DFT results

compound & symmetry & method & remark & result \\
\hline
MgBe2ZnSe2S2 & P2 & PET-OMat-S (machine-learned potential) & - & G$_{Hill}$ 33.92 GPa; polycrystalline Young's modulus (Hill) 86.94 GPa; highest Gamma-point phonon wavenumber of the calculated cell 522.8 cm^-1; energy of mixing ΔE$_{mix}$ (reference states: MgBe$_2$ZnSe$_4$ and MgBe$_2$ZnS$_4$, both in space group P$\bar{4}$2m) 10.51 meV per atom; Voigt-Reuss-Hill Poisson ratio ν$_{VRH}$ 0.281; longitudinal acoustic velocity (polycrystalline average) 5.623 km s⁻¹ \\
monoclinic Ca$_2$Cu$_2$Ge$_2$C & C2/m & PET-OMat-S (machine-learned potential) & - & G$_{Hill}$ 34.01 GPa; polycrystalline Young's modulus (Hill) 87.00 GPa; Voigt-Reuss-Hill Poisson ratio ν$_{VRH}$ 0.279; longitudinal acoustic velocity (polycrystalline average) 4.792 km s⁻¹; S-wave velocity of the polycrystalline material 2.653 km s⁻¹; Θ$_D$ (elastic) 336.4 K \\
monoclinic BaNbSbO$_6$ & Cm & DFT-PBEsol & - & G$_{Hill}$ 37.66 GPa; polycrystalline Young's modulus (Hill) 98.08 GPa; highest Gamma-point phonon wavenumber of the calculated cell 822.4 cm^-1; energy of mixing ΔE$_{mix}$ (reference states: BaNb$_2$O$_6$ and BaSb$_2$O$_6$, both in space group C2/m) 21.94 meV per atom; Voigt-Reuss-Hill Poisson ratio ν$_{VRH}$ 0.302; longitudinal acoustic velocity (polycrystalline average) 5.035 km s⁻¹ \\
rhombohedral NaRhTe$_2$ & R$\bar{3}$m & DFT-PBEsol & - & G$_{Hill}$ 21.54 GPa; polycrystalline Young's modulus (Hill) 55.70 GPa; elastic stiffness c11 105.8 GPa; elastic stiffness c12 36.73 GPa; elastic stiffness c13 27.36 GPa \\
cubic ordered Si$_{0.25}$Ge$_{0.75}$C & P$\bar{4}$3m & PET-OMAD-S (machine-learned potential) & - & G$_{Hill}$ 150.0 GPa; polycrystalline Young's modulus (Hill) 355.0 GPa; highest Gamma-point phonon wavenumber of the calculated cell 776.0 cm^-1; energy of mixing ΔE$_{mix}$ (reference states: SiC and GeC, both in space group F$\bar{4}$3m) 10.50 meV per atom; Voigt-Reuss-Hill Poisson ratio ν$_{VRH}$ 0.183; Vickers hardness predicted by an empirical model 22.66 GPa \\
tetragonal W$_5$NbRh$_2$ & P$\bar{4}$m2 & PET-OMAD-S (machine-learned potential) & - & G$_{Hill}$ 98.90 GPa; polycrystalline Young's modulus (Hill) 265.0 GPa; elastic stiffness c11 507.5 GPa; elastic stiffness c12 163.5 GPa; elastic stiffness c13 164.7 GPa; elastic stiffness c33 482.2 GPa \\
tetragonal Y$_2$SnMoO$_8$ & I$\bar{4}$ & DFT-PBEsol & - & G$_{Hill}$ 30.44 GPa; polycrystalline Young's modulus (Hill) 85.00 GPa; elastic stiffness c11 247.3 GPa; elastic stiffness c12 115.0 GPa; elastic stiffness c13 76.82 GPa \\
orthorhombic Ti$_6$Cu$_2$RuZn$_3$ & Cmmm & PET-OMat-S (machine-learned potential) & - & G$_{Hill}$ 44.03 GPa; polycrystalline Young's modulus (Hill) 118.3 GPa; highest Gamma-point phonon wavenumber of the calculated cell 268.4 cm^-1; energy of mixing ΔE$_{mix}$ (reference states: Ti$_2$RuZn and Ti$_2$CuZn, both in space group P4/mmm) -7.341 meV per atom; Voigt-Reuss-Hill Poisson ratio ν$_{VRH}$ 0.344; longitudinal acoustic velocity (polycrystalline average) 5.322 km s⁻¹ \\
LiInS2 & R-3m & MACE-MPA-0 (machine-learned potential) & - & G$_{Hill}$ 33.70 GPa; polycrystalline Young's modulus (Hill) 83.63 GPa; elastic stiffness c11 120.9 GPa; elastic stiffness c12 39.28 GPa; elastic stiffness c13 23.04 GPa; elastic stiffness c33 83.46 GPa \\
monoclinic Na$_4$H$_2$O$_2$BrCl & Pm & DFT-PBEsol & - & G$_{Hill}$ 10.48 GPa; polycrystalline Young's modulus (Hill) 27.79 GPa; highest Gamma-point phonon wavenumber of the calculated cell 3623 cm^-1; energy of mixing ΔE$_{mix}$ (reference states: Na$_2$HOBr and Na$_2$HOCl, both in space group P21/m) 2.679 meV per atom; Voigt-Reuss-Hill Poisson ratio ν$_{VRH}$ 0.326; longitudinal acoustic velocity (polycrystalline average) 4.002 km s⁻¹ \\
rhombohedral Mg$_2$SiGeSe$_6$ & R3 & DFT-PBEsol & - & G$_{Hill}$ 26.70 GPa; polycrystalline Young's modulus (Hill) 70.32 GPa; elastic stiffness c11 111.5 GPa; elastic stiffness c12 54.30 GPa; elastic stiffness c13 37.71 GPa \\
orthorhombic Sr$_2$Bi$_2$Se$_7$ & Imma & SevenNet-0 (machine-learned potential) & - & G$_{Hill}$ 9.23 GPa; polycrystalline Young's modulus (Hill) 25.54 GPa; Voigt-Reuss-Hill Poisson ratio ν$_{VRH}$ 0.383; longitudinal acoustic velocity (polycrystalline average) 2.983 km s⁻¹; S-wave velocity of the polycrystalline material 1.299 km s⁻¹; Θ$_D$ (elastic) 138.1 K \\
cubic Y$_3$HfO & Pm$\bar{3}$m & SevenNet-l3i5 (machine-learned potential) & - & G$_{Hill}$ 26.83 GPa; polycrystalline Young's modulus (Hill) 73.12 GPa; elastic stiffness c11 115.5 GPa; elastic stiffness c12 75.29 GPa; elastic stiffness c44 32.53 GPa; Voigt-Reuss-Hill Poisson ratio ν$_{VRH}$ 0.363 \\
hexagonal SrPdAg$_4$ & P$\bar{6}$m2 & PET-OMat-S (machine-learned potential) & - & G$_{Hill}$ 28.51 GPa; polycrystalline Young's modulus (Hill) 75.18 GPa; elastic stiffness c11 100.7 GPa; elastic stiffness c12 47.72 GPa; elastic stiffness c13 49.50 GPa; elastic stiffness c33 131.6 GPa \\
trigonal Ga$_3$Al$_3$Sb$_4$As$_2$ & P3m1 & DFT-PBEsol & - & G$_{Hill}$ 33.03 GPa; polycrystalline Young's modulus (Hill) 83.23 GPa; elastic stiffness c11 107.5 GPa; elastic stiffness c12 35.93 GPa; elastic stiffness c13 29.35 GPa \\
trigonal HfMo$_3$Ga$_2$C$_2$ & P3m1 & SevenNet-l3i5 (machine-learned potential) & - & G$_{Hill}$ 59.69 GPa; polycrystalline Young's modulus (Hill) 159.8 GPa; elastic stiffness c11 230.8 GPa; elastic stiffness c12 110.2 GPa; elastic stiffness c13 140.3 GPa; elastic stiffness c33 244.1 GPa \\
orthorhombic Mg$_3$Ta$_2$NbPt$_6$ & Cmmm & SevenNet-l3i5 (machine-learned potential) & - & G$_{Hill}$ 39.67 GPa; polycrystalline Young's modulus (Hill) 107.4 GPa; highest Gamma-point phonon wavenumber of the calculated cell 298.3 cm^-1; energy of mixing ΔE$_{mix}$ (reference states: MgTaPt$_2$ and MgNbPt$_2$, both in space group P4/mmm) -1.802 meV per atom; Voigt-Reuss-Hill Poisson ratio ν$_{VRH}$ 0.354; longitudinal acoustic velocity (polycrystalline average) 3.528 km s⁻¹ \\
hexagonal Sc$_2$GeTe & P6$_3$/mmc & MACE-MPA-0 (machine-learned potential) & - & G$_{Hill}$ 44.68 GPa; polycrystalline Young's modulus (Hill) 109.3 GPa; elastic stiffness c11 109.4 GPa; elastic stiffness c12 32.52 GPa; elastic stiffness c13 45.85 GPa; elastic stiffness c33 132.2 GPa \\
CsZnP & P63/mmc & PET-OMat-S (machine-learned potential) & - & G$_{Hill}$ 21.26 GPa; polycrystalline Young's modulus (Hill) 52.13 GPa; elastic stiffness c11 86.88 GPa; elastic stiffness c12 22.62 GPa; elastic stiffness c13 6.91 GPa; elastic stiffness c33 52.41 GPa \\
monoclinic Zn$_2$ZrTiN$_4$ & P2/m & PET-MAD-S 1.6 (machine-learned potential) & - & G$_{Hill}$ 87.46 GPa; polycrystalline Young's modulus (Hill) 229.3 GPa; highest Gamma-point phonon wavenumber of the calculated cell 679.6 cm^-1; Voigt-Reuss-Hill Poisson ratio ν$_{VRH}$ 0.311; longitudinal acoustic velocity (polycrystalline average) 7.054 km s⁻¹; S-wave velocity of the polycrystalline material 3.697 km s⁻¹ \\
monoclinic Sr$_2$Mg$_2$Pt$_2$Si$_3$Ge & C2 & PET-MAD-S 1.6 (machine-learned potential) & - & G$_{Hill}$ 47.10 GPa; polycrystalline Young's modulus (Hill) 117.4 GPa; Voigt-Reuss-Hill Poisson ratio ν$_{VRH}$ 0.246; longitudinal acoustic velocity (polycrystalline average) 4.636 km s⁻¹; S-wave velocity of the polycrystalline material 2.691 km s⁻¹; Θ$_D$ (elastic) 329.3 K \\
trigonal Sc$_2$Te & P$\bar{3}$m1 & MACE-MPA-0 (machine-learned potential) & - & G$_{Hill}$ 29.09 GPa; polycrystalline Young's modulus (Hill) 73.02 GPa; elastic stiffness c11 82.46 GPa; elastic stiffness c12 17.04 GPa; elastic stiffness c13 39.20 GPa; elastic stiffness c33 103.7 GPa \\
tetragonal MgCdSi$_2$P$_4$ & I$\bar{4}$ & PET-MAD-S 1.6 (machine-learned potential) & - & G$_{Hill}$ 38.27 GPa; polycrystalline Young's modulus (Hill) 98.23 GPa; elastic stiffness c11 118.4 GPa; elastic stiffness c12 54.99 GPa; elastic stiffness c13 60.77 GPa; elastic stiffness c33 93.20 GPa \\
orthorhombic Ba$_2$CaS$_3$ & Immm & MACE-MPA-0 (machine-learned potential) & - & G$_{Hill}$ 26.52 GPa; polycrystalline Young's modulus (Hill) 66.35 GPa; Voigt-Reuss-Hill Poisson ratio ν$_{VRH}$ 0.251; longitudinal acoustic velocity (polycrystalline average) 4.622 km s⁻¹; S-wave velocity of the polycrystalline material 2.664 km s⁻¹; Θ$_D$ (elastic) 282.1 K \\
cubic Mg$_4$SnGeO$_8$ & F$\bar{4}$3m & rigid-ion Morse (force field) & - & G$_{Hill}$ 62.03 GPa; polycrystalline Young's modulus (Hill) 163.8 GPa; elastic stiffness c11 204.6 GPa; elastic stiffness c12 126.0 GPa; elastic stiffness c44 84.28 GPa; Voigt-Reuss-Hill Poisson ratio ν$_{VRH}$ 0.321 \\
Ru2Ga3 & I4/mmm & MACE-MPA-0 (machine-learned potential) & - & G$_{Hill}$ 72.31 GPa; polycrystalline Young's modulus (Hill) 190.7 GPa; elastic stiffness c11 270.1 GPa; elastic stiffness c12 136.8 GPa; elastic stiffness c13 119.1 GPa; elastic stiffness c33 285.3 GPa \\
rhombohedral Sr$_2$NF (strontium nitride fluoride) & R$\bar{3}$m & DFT (LDA) & - & G$_{Hill}$ 41.51 GPa; polycrystalline Young's modulus (Hill) 103.9 GPa; elastic stiffness c11 143.4 GPa; elastic stiffness c12 41.81 GPa; elastic stiffness c13 42.26 GPa \\
tetragonal HfZrInGa & P4mm & SevenNet-l3i5 (machine-learned potential) & doubtful: it relaxed to a cell whose proportions differ from the given one's by over 8% & G$_{Hill}$ 20.64 GPa; polycrystalline Young's modulus (Hill) 57.67 GPa; elastic stiffness c11 113.7 GPa; elastic stiffness c12 88.87 GPa; elastic stiffness c13 83.77 GPa; elastic stiffness c33 105.7 GPa \\
rhombohedral Ta$_2$V$_3$Mo & R$\bar{3}$m & SevenNet-0 (machine-learned potential) & - & G$_{Hill}$ 44.81 GPa; polycrystalline Young's modulus (Hill) 125.7 GPa; elastic stiffness c11 271.8 GPa; elastic stiffness c12 177.7 GPa; elastic stiffness c13 186.8 GPa; elastic stiffness c33 285.8 GPa \\
trigonal ScPd$_2$Zn$_2$ & P$\bar{3}$m1 & PET-OMAD-S (machine-learned potential) & doubtful: the cell is unstable against strain in DFT & G$_{Hill}$ 15.17 GPa; polycrystalline Young's modulus (Hill) 43.47 GPa; elastic stiffness c11 156.6 GPa; elastic stiffness c12 84.35 GPa; elastic stiffness c13 69.24 GPa; elastic stiffness c33 217.1 GPa \\
trigonal InGaAlN$_3$ & P3m1 & DFT-PBEsol & - & G$_{Hill}$ 82.35 GPa; polycrystalline Young's modulus (Hill) 212.4 GPa; elastic stiffness c11 297.9 GPa; elastic stiffness c12 105.7 GPa; elastic stiffness c13 87.09 GPa \\
orthorhombic Tl$_4$As$_3$Bi & Amm2 & PET-OMAD-S (machine-learned potential) & - & G$_{Hill}$ 13.67 GPa; polycrystalline Young's modulus (Hill) 36.74 GPa; Voigt-Reuss-Hill Poisson ratio ν$_{VRH}$ 0.344; longitudinal acoustic velocity (polycrystalline average) 2.687 km s⁻¹; S-wave velocity of the polycrystalline material 1.311 km s⁻¹; Θ$_D$ (elastic) 137.2 K \\